DFT results

formula & symmetry & system & theory & nearest-neighbour Sb–O distance, charge state 0 [Å] & off-center displacement of Sb (charge state 0) [Å] & nearest-neighbour Sb–O distance, charge state -1 [Å] & off-center displacement of Sb (charge state -1) [Å] \\
\hline
ZrSiO4 & I41/amd & Sb on Si's site & DFT (r2SCAN) & 1.92 & 0.38 & 1.98 & 0.53 \\